Within harmonic transition-state theory on r²SCAN+rVV10//rev-vdW-DF2, MoO₂Br₂* + B* → MoO₂Br* + BBr* on Mo(110) (remark: the same calculation in rev-vdW-DF2 missed its lab check on barriers) is found to have a log10 of the forward rate constant in s⁻¹ at 200 °C, per site at unit coverages of 1.1, a log10 of the forward rate constant in s⁻¹ at 300 °C, per site at unit coverages of 3.1, a log10 of the forward rate constant in s⁻¹ at 400 °C, per site at unit coverages of 4.6 and a base-10 logarithm of the per-site reverse rate constant in s⁻¹ at 300 °C and unit coverages of 9.3.
An ordered monolayer of the alcohol C10H5F17O (R-OH → RO* + H*, R = 1H,1H,2H,2H-perfluorodecyl, H* on a surface anion) on uncoated Cu₂O(111) substrate (2.15 molecules per nm², 2 per cell) was studied in optB88-vdW on rev-vdW-DF2 geometries (remark: this kind of calculation missed its lab check; such changes were mostly too negative; a non-stoichiometric surface may be more stable; protons moved, so the layer isn't quite the equation's product; includes a rearrangement of the surface), where its coating-induced work function change Δφ from the vacuum level shift under flat-band conditions equals -1.02 eV.
Within transition-state theory on HSE06-D3(BJ)//r²SCAN+rVV10 with a CCSD(T) cluster correction, the reaction Si3H8(g) → SiH(SiH3)2* + H* (dissociative adsorption) at two bonded surface atoms (bare Si and bare Si) on otherwise H-covered Si(110) (1.25 nm² cell) (remark: r2SCAN+rVV10 missed its lab check on barriers) is found to have a common logarithm of the barrier-crossing frequency per free site, in s⁻¹, from the gas at 1 Torr and 400 °C of 1.5, a common logarithm of the barrier-crossing frequency per free site, in s⁻¹, from the gas at 1 Torr and 600 °C of 1.3, a common logarithm of the barrier-crossing frequency per free site, in s⁻¹, from the gas at 1 Torr and 800 °C of 1.2, a common logarithm of the barrier-crossing frequency per free site, in s⁻¹, from the gas at 1 Torr and 1000 °C of 1.2, a log10 of the rate constant in s⁻¹ from the adsorbed state at 400 °C of 9.4 and a log10 of the rate constant in s⁻¹ from the adsorbed state at 600 °C of 10.1.
Within scalar-relativistic Hartree-Fock, a neutral K atom interacting with a neutral Co atom in vacuum (lowest electronic state found, relative to the separate atoms) (remark: not checked against measurements) is found to have an E_int at R = 1.1 Å of 48.34 eV, an E_int at R = 1.2 Å of 34.01 eV, an E_int at R = 1.3 Å of 23.78 eV, an E_int at R = 1.4 Å of 17.13 eV, an E_int at R = 1.5 Å of 12.63 eV and an E_int at R = 1.6 Å of 9.495 eV.
A Zn atom (bonded to 5 O; to 4 O without the defect; 2.64 Å from the defect) at interstitial H (charge +1; as a hydroxyl; nearest metals Zn at 2.5 Å, In at 2.6 Å, In at 2.6 Å, Zn at 2.6 Å and Zn at 2.9 Å) in amorphous In-Zn oxide (In:Zn = 1:1) was studied in HSE06 on r²SCAN geometries (remark: such values missed their lab check; a learned potential made the glass; includes a lasting rearrangement of the glass), where its C_Q(⁶⁷Zn) equals 15.0 MHz.
The F(O)-Hᵢ complex in monoclinic HfZrO₄ [Pc, No. 7] (polar orthorhombic phase, Hf and Zr in alternate (001) planes, charge -2, on the O site with 2 Zr at 2.04 to 2.16 Å and 1 Hf at 2.13 Å) was studied in r2SCAN (remark: such values missed their lab check, which had only other elements), where its Zr 3d E_B(defective) − E_B(pristine) in the initial-state picture for an atom 1.8 Å from the defect centre equals -1.17 eV, its Zr 3d E_B(defective) − E_B(pristine) in the initial-state picture for an atom 2.6 Å from the defect centre equals -0.06 eV, its Hf 4f E_B(defective) − E_B(pristine) in the initial-state picture for an atom 2.7 Å from the defect centre equals 0.06 eV, its Hf 4f E_B(defective) − E_B(pristine) in the initial-state picture for an atom 2.8 Å from the defect centre equals -0.14 eV, its Zr 3d E_B(defective) − E_B(pristine) in the initial-state picture for an atom 2.9 Å from the defect centre equals -0.77 eV and its Hf 4f E_B(defective) − E_B(pristine) in the initial-state picture for an atom 4.1 Å from the defect centre equals -0.90 eV.
Within scalar-relativistic CCSD(T), a neutral Ca atom interacting with a neutral Kr atom in vacuum (lowest electronic state found, relative to the separate atoms) (remark: not checked against measurements) is found to have an E_int at R = 0.4 Å of 2558.0 eV, an E_int at R = 0.45 Å of 1805.4 eV, an E_int at R = 0.5 Å of 1308.6 eV, an E_int at R = 0.6 Å of 750.6 eV, an E_int at R = 0.7 Å of 471.7 eV and an E_int at R = 0.8 Å of 311.4 eV.
Within harmonic transition-state theory on optB88-vdW//rev-vdW-DF2, the dissociation of MoO₂Cl₂* into MoOCl₂* and O* on the Si-terminated (112) surface of tetragonal MoSi₂ precovered with 16.9 Si/nm² (1.24 nm² cell) (remark: the same calculation in rev-vdW-DF2 missed its lab check on clean surfaces' barriers; the surface itself rearranges; the layer rearranges into a lower form than its reference; the layer has a lower arrangement that the search missed; the saddle has no imaginary mode on a rigid slab; counts from the reactant's rearranged layer; the top may be too high, as its layer is in a higher form than the reactant's; the saddle is mainly another motion than the bond's breaking; may be too fast, as any rise to the separated fragments isn't counted; further bonds break past the saddle) is found to have a log10(k_f/s⁻¹) at 200 °C of 8.5, a log10(k_f/s⁻¹) at 300 °C of 8.9 and a log10(k_f/s⁻¹) at 400 °C of 9.3.
Within PBEsol at r²SCAN's lattice, the Si(Ga)-Oᵢ complex in monoclinic InGaZnO₄ [P2/m, No. 10] (Ga and Zn ordered in rows, charge +1, C1 but nearly Cs symmetry) is found to have an oxygen–oxygen bond distance in the defect centre of 1.434 Å and an average Si–O bond length over 4 bonds to the defect Si of 1.723 Å.
Within HSE06 on r²SCAN geometries, an O atom (bonded to 2 In, 1 Ga and 1 Zn at 1.84 to 2.21 Å) in amorphous 5:1:3 indium-gallium-zinc oxide (defect-free, quenched sample 1) (remark: such values missed their lab check; a learned potential made the glass) is found to have a ¹⁷O C_Q of -2.53 MHz.
Within B2GP-PLYP-D3(BJ)//ωB97X-D3(BJ), the gas-phase dissociative ionization e⁻ + GaMe(NMe2)2 → GaMe(NMe2) + NMe2⁺ + 2 e⁻ (remark: not checked against measurements; a ground state's spin is unsure; the ion is taken intact, though it has a lower isomer) is found to have a thermodynamic threshold energy at 0 K of 12.05 eV.
gaseous WOF⁺ (triplet, cation of: fluorooxotungsten) was studied in ωB97X-D3(BJ), where its harmonic vibrational frequency of mode 1 of 3 (ascending order) equals 235 1/cm, its harmonic vibrational frequency of mode 2 of 3 (ascending order) equals 759 1/cm and its harmonic vibrational frequency of mode 3 of 3 (ascending order) equals 1157 1/cm.